First-principles data

Compound & Space group & System & Functional & Remark & Isotropic ²⁹Si hyperfine coupling a [MHz] & Axial ²⁹Si hyperfine coupling b (A∥ = a + 2b) [MHz] \\
\hline
diamond cubic silicon & - & interstitial Rh atom, charge +1, spin 1, about Td symmetry, nucleus: Si with 4 Si at 2.35 to 2.36 Å, 4.54 Å from the atom with the most spin, mean of 12 alike & r2SCAN on HSE06 geometries & the isotropic part lacks core polarization & -7.29 & -1.50 \\
hafnon (hafnium silicate) & - & Si-H pair ($\mathrm{Si_{Hf}}$–$\mathrm{H_{i}}$), charge +2, spin 1/2, about C1 symmetry, nucleus: Si with 4 O at 1.58 to 1.67 Å, 1.67 Å from the atom with the most spin & HSE06 & the isotropic part lacks core polarization & 27.1 & -0.76 \\
4H-silicon carbide & - & interstitial Rh atom, 4H polytype, charge +2, spin 1/2, about Cs symmetry, nucleus: Si with 4 C at 1.86 to 1.88 Å, 4.05 Å from the atom with the most spin & HSE06 & the isotropic part lacks core polarization & -56.8 & -7.74 \\
zircon (ZrSiO$_4$) & - & interstitial H atom, charge 0, spin 1/2, about C1 symmetry, nucleus: Si with 4 O at 1.60 to 1.69 Å, 3.87 Å from the atom with the most spin & DD-PBE0 on HSE06 geometries & this charge is never the stable one; the isotropic part lacks core polarization & -6.63 & -0.51 \\
alpha-quartz SiO2 & P3221 & Pb on Si's site, charge -1, spin 1/2, about C1 symmetry, nucleus: Si with 4 O at 1.57 to 1.63 Å, 3.39 Å from the atom with the most spin & HSE06 & the isotropic part lacks core polarization & -13.7 & -1.31 \\
β-silicon nitride & - & Ag-on-Si substitution, charge -2, spin 1/2, about Cs symmetry, nucleus: Si with 4 N at 1.66 to 1.75 Å, 3.13 Å from the atom with the most spin & HSE06 & the isotropic part lacks core polarization & 13.2 & -1.35 \\
Si2N2O & Cmc21 & Sc on Si's site, charge +1, spin 1, about C1 symmetry, nucleus: Si with 1 O at 1.61 Å and 3 N at 1.70 to 1.73 Å, 3.36 Å from the atom with the most spin & PBEsol on HSE06 geometries & the isotropic part lacks core polarization & 8.53 & 0.11 \\